First-principles data

- Y3P2Te [#164]: r2SCAN imaginary part of the interband dielectric function at 3 eV 8.4, imaginary part of the interband dielectric function at 5 eV 8.9
- Y5Ru2 [#15]: r2SCAN C44 37.0 GPa, C55 34.8 GPa, C66 19.6 GPa, C15 0.9 GPa, C25 -4.8 GPa, C35 -0.7 GPa
- Sr2ZrF8 [#121]: r²SCAN shifted to the HSE06 gap index of refraction at 589 nm for light polarized perpendicular to the c-axis 1.48, index of refraction along c at a wavelength of 589 nm 1.49
- In2ThCl6 [P21/c]: r²SCAN+rVV10 Th quadrupolar coupling magnitude 402 MHz, maximum thorium nuclear quadrupole resonance (NQR) frequency 115 MHz
- EuNpN3 [Imma]: r2SCAN imaginary part of the interband dielectric function at 0.5 eV 17, imaginary part of the interband dielectric function at 0.75 eV 4.2, imaginary part of the interband dielectric function at 1 eV 4.9, imaginary part of the interband dielectric function at 1.25 eV 3.3, imaginary part of the interband dielectric function at 1.5 eV 3.3, imaginary part of the interband dielectric function at 2 eV 6.6
- Ba3Au2 [R-3c]: r2SCAN C_abs/V of a small sphere in water (400–700 nm) 58 μm²/μm³, C_abs/V of a small sphere in water (700–1350 nm) 6.9 μm²/μm³
- CsYNiCl6 [#149]: r²SCAN+U+rVV10 basal-plane hole effective mass 7.8 mₑ, mh* (∥ c) 10 mₑ
- Mg5Pt4Sn [P4/mmm]: r2SCAN occupation n_5d per Pt atom 9.4, band center ε_5d − EF of occupied Pt states -3.42 eV, occupation n_5s per Sn atom 1.6, band center ε_5s − EF of occupied Sn states -7.39 eV, occupation n_5p per Sn atom 3.2, band center ε_5p − EF of occupied Sn states -3.36 eV